{"compound": "gas-phase dissociative ionization e⁻ + BH(iPr)2 → B(iPr)2 + H⁺ + 2 e⁻", "method": "PBE0-D3(BJ)//ωB97X-D3(BJ)", "remark": "not checked against measurements", "thermochemical threshold at 0 K [eV]": 17.87}
{"compound": "gas-phase dissociative ionization e⁻ + MoCpMe2 → MoCpMe + CH3⁺ + 2 e⁻", "method": "CCSD(T)//ωB97X-D3(BJ)", "remark": "not checked against measurements; a ground state's spin is unsure", "thermochemical threshold at 0 K [eV]": 12.10}
{"compound": "gas-phase dissociative ionization e⁻ + BMe3(thf) → BMe2(thf)⁺ + CH3 + 2 e⁻", "system": "thf: tetrahydrofuran", "method": "PBE0-D3(BJ)//ωB97X-D3(BJ)", "remark": "not checked against measurements", "thermochemical threshold at 0 K [eV]": 7.97}
{"compound": "gas-phase ion-pair formation e⁻ + WO2(OtBu)2 → WO2(OtBu)⁻ + OtBu⁺ (rearranged) + e⁻", "method": "r2SCAN-D4//ωB97X-D3(BJ)", "remark": "not checked against measurements", "thermochemical threshold at 0 K [eV]": 8.88}
{"compound": "gas-phase dissociative electron attachment e⁻ + S(OiPr)2 → S(OiPr)⁻ + OiPr", "method": "B2GP-PLYP-D3(BJ)//ωB97X-D3(BJ)", "remark": "not checked against measurements", "thermochemical threshold at 0 K [eV]": 1.16}
{"compound": "gas-phase ion-pair formation e⁻ + VEt4 → VEt3⁺ (rearranged) + C2H5⁻ + e⁻", "method": "PBE0-D3(BJ)//ωB97X-D3(BJ)", "remark": "not checked against measurements", "thermochemical threshold at 0 K [eV]": 8.53}
{"compound": "the gas-phase dissociative electron attachment e⁻ + ZrH(iPr)3 → ZrH(iPr)2⁻ (rearranged) + iPr", "method": "r2SCAN-D4//ωB97X-D3(BJ)", "remark": "not checked against measurements; a ground state's spin is unsure", "thermochemical threshold at 0 K [eV]": 2.27}
{"compound": "gas-phase dissociative ionization e⁻ + Se(NEtMe)2 → Se(NEtMe) + NEtMe⁺ (rearranged) + 2 e⁻", "method": "B2GP-PLYP-D3(BJ)//ωB97X-D3(BJ)", "remark": "not checked against measurements", "thermochemical threshold at 0 K [eV]": 6.91}
{"compound": "gas-phase dissociative ionization e⁻ + VCl3(OtBu) → VCl2(OtBu)⁺ + Cl + 2 e⁻", "method": "r2SCAN-D4//ωB97X-D3(BJ)", "remark": "not checked against measurements", "thermochemical threshold at 0 K [eV]": 11.28}
{"compound": "dissociative electron ionization of gas-phase Fe(CO)3(py) in which the charge goes to the released pyridine, with neutral Fe(CO)3 and 2 outgoing electrons", "system": "py: pyridine", "method": "ωB97M-V//ωB97X-D3(BJ)", "remark": "not checked against measurements", "thermochemical threshold at 0 K [eV]": 10.43}
{"compound": "gas-phase dissociative electron attachment e⁻ + Ni(OH)(iPr-amd) → Ni(OH)⁻ + iPr-amd", "system": "iPr-amd: N,N'-diisopropylacetamidinato", "method": "B2GP-PLYP-D3(BJ)//ωB97X-D3(BJ)", "remark": "not checked against measurements; a ground state's spin is unsure", "thermochemical threshold at 0 K [eV]": 3.14}
{"compound": "gas-phase dissociative ionization e⁻ + Y(NEtMe)2(OH) → Y(NEtMe)(OH)⁺ (rearranged) + NEtMe + 2 e⁻", "method": "B2GP-PLYP-D3(BJ)//ωB97X-D3(BJ)", "remark": "not checked against measurements", "thermochemical threshold at 0 K [eV]": 8.71}